DFT (r2SCAN) gives orthorhombic FeNbB₂ in Pnma a mean atomic volume of 9.8 Å³/atom.
r2SCAN+rVV10 predicts that triclinic C₂₈H₃₄N₄O₂ in P1̄ has a mean atomic volume of 8.2 Å³/atom.
DFT (r2SCAN) predicts that hexagonal Al₃IrSr₂ in P6₃/mmc has a mean atomic volume of 21.9 Å³/atom.
DFT (r2SCAN) predicts that La6CuIn3 in Pnnm has a mean atomic volume of 31.6 Å³/atom.
r2SCAN+rVV10 gives Fr2CrVS4 in Fddd a mean atomic volume of 30.8 Å³/atom.
r2SCAN+rVV10 gives orthorhombic C₁₅H₁₄N₂ in Fdd2 a mean atomic volume of 8.8 Å³/atom.
r2SCAN+rVV10 predicts that C4H4CuIN2S in P-1 has a mean atomic volume of 13.2 Å³/atom.
DFT (r2SCAN) gives tetragonal RuMoNb₂ in P4/mmm a mean atomic volume of 16.2 Å³/atom.